SrGaAs in P3m1 by r2SCAN => magnetic moment 0.00 μB/atom